According to r²SCAN, an interstitial helium atom in scandium iridium oxide Sc₆IrO₁₂ (R3̄) has a binding energy of one added He atom of -1.23 eV, a volume that one added He atom takes up of 2.6 Å³ and a change of the cell's net moment with one He atom added of 0.00 μB. At the r²SCAN level, TaCo6Al5 (Cmmm) shows a density of 7.72 g/cm³, an energy above competing phases of 32 meV/atom, a cohesive energy of 5.02 eV/atom and a states at Fermi level of 0.32 per eV per atom. At the optB86b-vdW level, CdI2-type PtO₂ shows a volume of 11.7 Å³/atom. At the r²SCAN level, the (100) surface of Nd7Se8 (Fm-3m) shows an adsorption energy of whole H2 in r2SCAN of -0.13 eV. At the r²SCAN level, a neutral missing niobium atom in Zr-Nb compound ZrNb (P4/nmm) shows a change of the net moment by a vacancy of 0.00 μB. At the r²SCAN level, the (0001) surface plane of LiBC (P6₃/mmc) shows a surface energy of 1.25 J/m2. At the r²SCAN level, the titanium molybdenum germanide Ti₄MoGe₃ (P6₃22) shows a volume of 15.9 Å³/atom. At the r²SCAN+rVV10 level, the scandium oxide ScO₂ (C2/m) shows an electrons' distance to the next band at their edge of 0.55 eV, a holes' least distance to the next band, among the states near their edge of 0.00 eV, a hole mass in the lightest direction of 1.40 mₑ, a hole mass in the heaviest direction of 10.26 mₑ, a distance from the holes' edge to the other spin's of 0.00 eV and a holes' distance to the next band at their edge of 0.05 eV.